TiCu (space group R-3m, rhombohedral) | SevenNet-l3i5 (machine-learned potential) (remark: without LO-TO splitting) | maximum zone-center phonon frequency (no LO-TO splitting): 172 1/cm
Sn4S5Se3 (space group R3m), -0.8% biaxial strain in the (0001) plane | DFT-LDA | cell volume per atom: 23.4 Å3/atom
HfV4N5 (space group Immm) | DFT (PBE) | density of states N(E) averaged over approximately EF ± 0.2 eV: 0.693 states/eV per atom
HAlO2 (space group Pnma, orthorhombic), lattice fixed to that of HGaO2 | DFT (PBEsol) | softest optical mode frequency at q = 0 (negative if unstable): 140.3 1/cm | average electronic part of the relative permittivity: 3.161 | isotropically averaged refractive index n(λ → ∞): 1.778; vs experiment: unstrained HAlO2 (diaspore, Pnma): refractive index = 1.75 (at 589 nm)
Zr2PtCu (space group P4/mmm, tetragonal) | PET-OMat-S (machine-learned potential) | bulk modulus K: 137 GPa
Cd2SeS (space group P-4m2), +1.5% biaxial strain in the (001) plane | SCAN (remark: doubtful: the result may have an error that comes from the set-up or the analysis) | softest optical mode frequency at q = 0 (negative if unstable): 70.96 1/cm
MgCd3Zn4O8 (space group Pm), +2.25% uniaxial strain along [001] | DFT (PBEsol) | strain energy per atom: 2.447 meV per atom | uniaxial stress (tension positive): 2.792 GPa
Pb2SSe (space group P4/nmm, tetragonal), +1.5% biaxial strain parallel to (001), zero out-of-plane strain | DFT (PBEsol) (remark: doubtful: the gap is so narrow that the bands may be inverted) | hole effective mass (harmonic mean over directions): 0.115 m₀
MgZn3O4 (space group Pmm2), -3% biaxial strain in the (001) plane, other dimensions held | DFT (PBEsol) (remark: without LO-TO splitting) | maximum zone-center phonon frequency (no LO-TO splitting): 607 1/cm
cubic perovskite CsCaCl3, biaxially strained by +3% in the (110) plane | DFT (PBEsol) (remark: without LO-TO splitting) | maximum zone-center phonon frequency (no LO-TO splitting): 261 1/cm
YGaAlN3 (space group Cm, monoclinic), under uniaxial strain of +3% in the [100] direction | mBJ | average electron effective mass: 0.79 m₀
ReWS3Se, 2D form, lattice fixed to that of NbWS3Se | DFT (PBEsol) | density of states N(E) averaged over approximately EF ± 0.2 eV: 0.529 states/eV per atom